DFT results

According to HSE06, Al$_6$InBN$_8$ [P3m1, trigonal] has a heat of formation of -1.07 eV per atom.

According to rVV10, ordered HfSe$_{1.25}$S$_{0.75}$ [Pm, monoclinic] has a heat of formation of -1.43 eV per atom.

According to PBEsol, Al$_5$Co$_4$Ta [P4/mmm, tetragonal] has a heat of formation of -0.54 eV per atom.

At the LDA level, PbGe$_4$Se$_5$ [Immm, orthorhombic] (remark: doubtful: it includes the strain energy of another functional's geometry) shows a heat of formation of -0.31 eV per atom.

At the r2SCAN+rVV10 level, Sn$_3$Nb$_2$S$_6$Se$_4$ [P3m1, trigonal] shows a heat of formation of -0.72 eV per atom.

According to MACE-MPA-0 (machine-learned potential), Ta5Os [P4/mmm] has a heat of formation of -0.18 eV per atom.

According to r2SCAN+D3(BJ)-ATM, Al$_2$GaB$_5$N$_8$ [P3m1, trigonal] has a heat of formation of -0.45 eV per atom.

At the SevenNet-l3i5 (machine-learned potential) level, InCoMn$_2$N [P4/mmm, tetragonal] shows a heat of formation of -0.19 eV per atom.

At the PBEsol level, Mo$_4$Ta$_3$ [R3m, rhombohedral] shows a heat of formation of -0.14 eV per atom.

According to r2SCAN, Sb$_2$Ga$_2$S$_5$Se [C2, monoclinic] has a heat of formation of -0.45 eV per atom.

At the SG4 level, Au4AgSn [Cmmm] shows a heat of formation of -0.08 eV per atom.

According to r2SCAN, IrV$_8$ [I4/mmm, tetragonal] has a heat of formation of -0.26 eV per atom.

According to r2SCAN, WLaO$_4$ [C2/c, monoclinic] has a heat of formation of -2.91 eV per atom.

According to SevenNet-0 (machine-learned potential), Hf5CrN6 [C2/m] (remark: not the ground state) has a heat of formation of -1.53 eV per atom.

At the SevenNet-l3i5 (machine-learned potential) level, potassium nickel trichloride (KNiCl$_3$) [Pm-3m, cubic] (remark: not the ground state) shows a heat of formation of -1.08 eV per atom.

At the TPSS level, NiPtSi [P4/nmm, tetragonal] (remark: doubtful: it includes the strain energy of another functional's geometry) shows a heat of formation of -0.67 eV per atom.